DFT results

[HSE06-D3//r2SCAN+rVV10] EtOH adsorbed on hydroxylated β-Ga2O3(010), with 5.8 terminal OH and 5.8 bridging OH per nm², coverage 0.73 per nm², intact (remark: not checked against measurements): adsorption energy (negative if bound) = -0.97 eV
[r2SCAN+rVV10] MgCp2 adsorbed on θ-TaN(0001), with a full layer of NH in the places of the next N, coverage 1.12 per nm², intact (remark: not checked against measurements; an idealized termination): adsorption energy (negative if bound) = -0.59 eV
[RPBE-D3//r2SCAN+rVV10] SiCl2 on a clean silicon (100) surface, p(2×2) reconstruction with asymmetric (buckled) dimers, not dissociated, surface concentration 0.85E14 cm-2 (remark: the same calculation in r2SCAN+rVV10 missed its lab check; at best metastable, as a reacted form is lower in r2SCAN+rVV10): adsorption energy (negative if bound) = -2.17 eV
[optB88-vdW//rev-vdW-DF2] CH3N(CH3)CHCHN(CH3)CH3* on Co(0001) (remark: the same calculation in rev-vdW-DF2 missed its lab check): adsorption energy (negative if bound) = -1.90 eV, formation energy (against CH4(g), NH3(g) and H2(g)) = 4.85 eV